DFT results

Within r2SCAN meta-GGA, barium palladium silver carbide (Ba2PdAgC) (P4/mmm) is found to have a density of states within about 0.2 eV of the Fermi energy of 0.481 states/eV per atom, an isotropically averaged Drude plasma energy of 3.666 eV, an unscreened plasma energy in the basal plane of 2.692 eV, an intraband plasma energy for polarisation parallel to the c axis of 5.082 eV, an orientation-averaged ρλ product of 20.56 10⁻¹⁶ Ω m² and a product of resistivity and electron mean free path in the ab plane of 32.48 10⁻¹⁶ Ω m².

Ti2TaMo3 (P3m1) was studied in TASK, where its density of states within about 0.2 eV of the Fermi energy equals 0.948 states/eV per atom.

intermetallic PdCuAl2 (Fm-3m) was studied in sX-LDA, where its density of states within about 0.2 eV of the Fermi energy equals 0.168 states/eV per atom and its ⟨v_F⟩ equals 14.78 10⁵ m/s.

Heusler VNi2Ga was studied in DFT-LDA, where its density of states within about 0.2 eV of the Fermi energy equals 0.892 states/eV per atom, its ⟨v_F⟩ equals 2.324 10⁵ m/s, its G_Hill equals 40.94 GPa, its E_Hill equals 115.8 GPa, its elastic stiffness c11 equals 229.9 GPa and its elastic stiffness c12 equals 223.7 GPa.

L10 VPt was studied in DFT-LDA, where its density of states within about 0.2 eV of the Fermi energy equals 0.670 states/eV per atom and its ⟨v_F⟩ equals 4.768 10⁵ m/s.

Within DFT-LDA, Cd2B (P-3m1) (on the lattice of Mg2B) is found to have a density of states within about 0.2 eV of the Fermi energy of 0.296 states/eV per atom.

C40 niobium disilicide was studied in optB88-vdW, where its density of states within about 0.2 eV of the Fermi energy equals 0.387 states/eV per atom.

Within r2SCAN meta-GGA, BaSrZnSi (R3m) is found to have a density of states within about 0.2 eV of the Fermi energy of 0.415 states/eV per atom and a ⟨v_F⟩ of 2.652 10⁵ m/s.

Within r2SCAN meta-GGA, intermetallic V2CuGa (P4/mmm) is found to have a density of states within about 0.2 eV of the Fermi energy of 0.803 states/eV per atom, a ⟨v_F⟩ of 3.416 10⁵ m/s, an isotropically averaged Drude plasma energy of 5.101 eV, an unscreened plasma energy in the basal plane of 5.619 eV, an intraband plasma energy for polarisation parallel to the c axis of 3.862 eV and an orientation-averaged ρλ product of 8.106 10⁻¹⁶ Ω m².

Within HSE06 hybrid DFT, W2VMo (Fm-3m) (on the lattice of Nb2VMo) is found to have a density of states within about 0.2 eV of the Fermi energy of 0.354 states/eV per atom and a ⟨v_F⟩ of 7.778 10⁵ m/s.

Within HSE06 hybrid DFT, pentacopper silicide (Cmmm) is found to have a density of states within about 0.2 eV of the Fermi energy of 0.229 states/eV per atom.

Within HSE12s+SOC, barium indium aluminum germanide (BaInAlGe2) (P3m1) is found to have a density of states within about 0.2 eV of the Fermi energy of 0.056 states/eV per atom.

Within mTASK, intermetallic TiAuIn2 (P4/mmm) ([001] axis strained uniaxially by -2.4%) is found to have a density of states within about 0.2 eV of the Fermi energy of 0.511 states/eV per atom and a ⟨v_F⟩ of 4.765 10⁵ m/s.

titanium tungsten vanadium carbide (TiWVC3) (P3m1) ((10-10) plane strained biaxially by +1%) was studied in TPSS, where its density of states within about 0.2 eV of the Fermi energy equals 0.490 states/eV per atom.

Within SG4, intermetallic MgRuGa (Pmmm) ((100) plane strained biaxially by +0.8%) is found to have a density of states within about 0.2 eV of the Fermi energy of 0.655 states/eV per atom, a ⟨v_F⟩ of 4.239 10⁵ m/s, an elastic strain energy of 1.066 meV per atom and an average in-plane stress (tensile positive) of 1.024 GPa.

intermetallic SrLaRu2Sn2 (P4mm) was studied in DFT-LDA, where its density of states within about 0.2 eV of the Fermi energy equals 0.821 states/eV per atom.

strontium silver lithium germanide (SrAgLiGe2) (I-4m2) (lattice parameters set to SrAgCuGe2 values) was studied in AM05, where its density of states within about 0.2 eV of the Fermi energy equals 0.343 states/eV per atom.

Ge2STe3 (Cm) (on the lattice of Si2STe3) was studied in rVV10, where its density of states within about 0.2 eV of the Fermi energy equals 0.499 states/eV per atom.

VPt3 (Pm-3m) was studied in HISS, where its density of states within about 0.2 eV of the Fermi energy equals 0.349 states/eV per atom, its spin polarization around the Fermi energy equals 47.03 % and its largest on-site spin moment equals 1.994 μ_B. In the lab, VPt3 (phase not stated) shows an ordered moment of 1 μB (for V, 1.7 K, atomically ordered).

ordered SrMg0.5Zn0.5 (R3m) was studied in DFT-LDA (remark: doubtful: it relaxed to a cell whose proportions differ from the given one's by over 8%), where its density of states within about 0.2 eV of the Fermi energy equals 1.017 states/eV per atom and its ⟨v_F⟩ equals 3.103 10⁵ m/s.

Within HSE12s+SOC, intermetallic MoCu (P21/m) (lattice parameters set to MoAg values) is found to have a density of states within about 0.2 eV of the Fermi energy of 0.436 states/eV per atom.

Within HISS+SOC, NbMo2CN2 (Amm2) is found to have a density of states within about 0.2 eV of the Fermi energy of 0.288 states/eV per atom.

strontium aluminum silicide (SrAlSi) (P4/nmm) was studied in DFT (PBEsol), where its density of states within about 0.2 eV of the Fermi energy equals 0.683 states/eV per atom, its isotropically averaged Drude plasma energy equals 4.270 eV, its unscreened plasma energy in the basal plane equals 4.762 eV, its intraband plasma energy for polarisation parallel to the c axis equals 3.055 eV, its orientation-averaged ρλ product equals 13.97 10⁻¹⁶ Ω m² and its product of resistivity and electron mean free path in the ab plane equals 11.61 10⁻¹⁶ Ω m².

CSi3 (R-3m) was studied in DFT (PBEsol), where its density of states within about 0.2 eV of the Fermi energy equals 0.243 states/eV per atom.

Within r2SCAN+SOC, tungsten niobium silicide (W2NbSi6) (Fmmm) is found to have a density of states within about 0.2 eV of the Fermi energy of 0.257 states/eV per atom.

Within HSE06 hybrid DFT, cadmium platinum silicide (CdPt2Si2) (C2/m) is found to have a density of states within about 0.2 eV of the Fermi energy of 0.259 states/eV per atom.

Within r2SCAN+D3(BJ)-ATM, calcium copper phosphide (CaCu4P2) (R-3m) is found to have a density of states within about 0.2 eV of the Fermi energy of 0.186 states/eV per atom.

intermetallic AlY2Sc (P4/mmm) was studied in r2SCAN meta-GGA, where its density of states within about 0.2 eV of the Fermi energy equals 1.123 states/eV per atom, its ⟨v_F⟩ equals 2.425 10⁵ m/s, its isotropically averaged Drude plasma energy equals 3.013 eV, its unscreened plasma energy in the basal plane equals 3.065 eV, its intraband plasma energy for polarisation parallel to the c axis equals 2.906 eV and its orientation-averaged ρλ product equals 16.67 10⁻¹⁶ Ω m².

ZrPtPdZn (I-4m2) was studied in DFT (PBEsol), where its density of states within about 0.2 eV of the Fermi energy equals 0.454 states/eV per atom, its ⟨v_F⟩ equals 2.311 10⁵ m/s, its G_Hill equals 49.12 GPa, its E_Hill equals 135.1 GPa, its elastic stiffness c11 equals 200.5 GPa and its elastic stiffness c12 equals 164.6 GPa.

intermetallic Mg3Cu3In (R-3m) (lattice parameters set to Mg3Rh3In values) was studied in WC (remark: doubtful), where its density of states within about 0.2 eV of the Fermi energy equals 0.325 states/eV per atom.

Within DFT (PBEsol), barium zinc tin silicide (BaZnSnSi2) (I-4m2) is found to have a density of states within about 0.2 eV of the Fermi energy of 0.391 states/eV per atom, an isotropically averaged Drude plasma energy of 4.616 eV, an unscreened plasma energy in the basal plane of 5.498 eV, an intraband plasma energy for polarisation parallel to the c axis of 1.863 eV, an orientation-averaged ρλ product of 16.88 10⁻¹⁶ Ω m² and a product of resistivity and electron mean free path in the ab plane of 12.21 10⁻¹⁶ Ω m².

intermetallic CaScAu2Ga2 (P-3m1) was studied in HSE06 hybrid DFT, where its density of states within about 0.2 eV of the Fermi energy equals 0.334 states/eV per atom.